Simulation summary

LDA predicts that a (010)-oriented slab of Sc3RhGaAl2Sn2 (about 12 Å thick ({10-10} on the underlying hexagonal axes)) has an average DOS within approximately ±0.2 eV of the Fermi level of 0.525 states/eV per atom.